DFT results

HSE06-D3//r2SCAN+rVV10 predicts that ZnMe2 adsorbed on fluorinated monoclinic HfO2(-111), with 18.3 F per nm² (intact molecule, surface coverage 0.76 nm^-2) (remark: not checked against measurements; the surface is metastable, as it has a lower form) has an adsorption energy E<sub>ads</sub> (negative = exothermic) of -0.51 eV.
HSE06-D3//r2SCAN+rVV10 gives Cl<sub>2</sub> on fluorinated wurtzite ZnO(10-10) with 11.9 F/nm² (intact molecule, surface coverage 0.75 nm^-2) (remark: not checked against measurements; the surface is metastable, as it has a lower form) an adsorption energy E<sub>ads</sub> (negative = exothermic) of -0.31 eV.
vdW-DF2 gives B<sub>2</sub>H<sub>6</sub> on O-precovered Ru(0001) (quarter monolayer, hcp hollows, 2×2 periodicity) (intact molecule, surface coverage 0.99 nm^-2) (remark: not checked against measurements; at best metastable, as a reacted form is lower in r2SCAN+rVV10) an adsorption energy E<sub>ads</sub> (negative = exothermic) of -0.47 eV.
RPBE//rev-vdW-DF2 gives Si<sub>3</sub>H<sub>8</sub> on the Si/Ti-terminated C54 TiSi<sub>2</sub>(131) surface (a < b < c setting) (remark: the same calculation in rev-vdW-DF2 missed its lab check) an E<sub>ads</sub> (negative if bound) of -0.68 eV and an E<sub>f</sub> (vs. SiH<sub>4</sub>(g), H<sub>2</sub>(g)) of -0.48 eV.